{"formula": "trigonal AgGaS₂", "sg": "No. 156", "measured": "AgGaS2 (I-42d): formation enthalpy -0.7846 eV/atom (298 K, EMF)", "xc": "DFT-PBEsol", "formation energy [eV per atom]": -0.42}
{"formula": "tetragonal MgAgAs", "sg": "No. 129", "xc": "DFT (LDA)", "remark": "doubtful: it includes the strain energy of another functional's geometry", "formation energy [eV per atom]": -0.29}
{"formula": "orthorhombic Ti₂AgAu", "sg": "No. 25", "case": "m/n superlattice, m = 1, n = 1", "xc": "MS2", "remark": "doubtful: it includes the strain energy of another functional's geometry", "formation energy [eV per atom]": -0.24}
{"formula": "monoclinic Mo₂W₂Ir₂PtAg", "sg": "No. 6", "case": "m/n superlattice, m = 2, n = 2", "xc": "DFT-PBEsol", "formation energy [eV per atom]": -0.10}
{"formula": "tetragonal Sc₄Hf₂TlIn", "sg": "No. 123", "case": "m/n superlattice, m = 2, n = 2", "xc": "DFT-PBEsol", "formation energy [eV per atom]": -0.22}
{"formula": "monoclinic ordered Zr₀.₅Ti₀.₅PtSi₂", "sg": "No. 12", "case": "m/n superlattice, m = 2, n = 2", "xc": "vdW-DF2", "remark": "doubtful: it includes the strain energy of another functional's geometry", "formation energy [eV per atom]": -0.37}
{"formula": "hexagonal NbSe", "sg": "No. 187", "xc": "RPA@r²SCAN", "formation energy [eV per atom]": -0.72}
{"formula": "orthorhombic ordered Ba₀.₅Sr₀.₅NiZnSiGe", "sg": "No. 21", "case": "m/n superlattice, m = 1, n = 1", "xc": "DFT-PBEsol", "formation energy [eV per atom]": -0.43}
{"formula": "orthorhombic BeMgCdSSe₂", "sg": "No. 31", "case": "m/n superlattice, m = 2, n = 2", "xc": "PET-OMat-S (machine-learned potential)", "formation energy [eV per atom]": -0.86}
{"formula": "tetragonal YCoFeSiGe", "sg": "No. 115", "case": "m/n superlattice, m = 1, n = 1", "xc": "WC", "remark": "doubtful: it includes the strain energy of another functional's geometry", "formation energy [eV per atom]": -0.71}
{"formula": "cubic RhIn₂", "sg": "No. 225", "xc": "MS0", "remark": "doubtful: it includes the strain energy of another functional's geometry", "formation energy [eV per atom]": -0.35}
{"formula": "W2IrCo", "sg": "P4/mmm", "xc": "PET-OMat-S (machine-learned potential)", "formation energy [eV per atom]": -0.11}
{"formula": "Pt4Ag2InGa", "sg": "P4/mmm", "case": "1 + 1 superlattice", "xc": "DFT-PBEsol", "formation energy [eV per atom]": -0.31}
{"formula": "hexagonal SrZrAs₂", "sg": "No. 194", "xc": "SevenNet-0 (machine-learned potential)", "formation energy [eV per atom]": -1.14}
{"formula": "BaPdRuGe2", "sg": "I-4m2", "xc": "rMS-RPBEl", "formation energy [eV per atom]": -0.60}
{"formula": "tetragonal LaCoBi₂", "sg": "No. 129", "xc": "DFT (r2SCAN)", "remark": "doubtful: it includes the strain energy of another functional's geometry", "formation energy [eV per atom]": -0.49}
{"formula": "Sr2MgZnP2F2", "sg": "P21/m", "case": "2 + 2 superlattice", "xc": "PET-MAD-S 1.6+D3(BJ) (machine-learned potential)", "formation energy [eV per atom]": -2.26}
{"formula": "orthorhombic Ta₃Fe", "sg": "No. 63", "xc": "DFT-PBEsol", "formation energy [eV per atom]": -0.02}
{"formula": "monoclinic ZrTa₂MoS₈", "sg": "No. 8", "xc": "rev-vdW-DF2", "formation energy [eV per atom]": -1.19}
{"formula": "orthorhombic ZnSiSbAs", "sg": "No. 24", "case": "m/n superlattice, m = 1, n = 1", "xc": "DFT (r2SCAN)", "formation energy [eV per atom]": -0.11}
{"formula": "orthorhombic TiSnS₄", "sg": "No. 74", "case": "m/n superlattice, m = 1, n = 1", "xc": "DFT (r2SCAN)", "formation energy [eV per atom]": -0.94}
{"formula": "orthorhombic IrCo₃", "sg": "No. 44", "xc": "TM", "remark": "doubtful: it includes the strain energy of another functional's geometry", "formation energy [eV per atom]": 0.02}
{"formula": "orthorhombic TaMoRu₂Si₂", "sg": "No. 25", "case": "m/n superlattice, m = 1, n = 1", "xc": "hybrid DFT (HSE06)", "remark": "doubtful: it includes the strain energy of another functional's geometry", "formation energy [eV per atom]": -0.53}
{"formula": "Ti3Ge", "sg": "Pm-3n", "xc": "SCAN+rVV10", "remark": "doubtful: it includes the strain energy of another functional's geometry", "formation energy [eV per atom]": -0.47}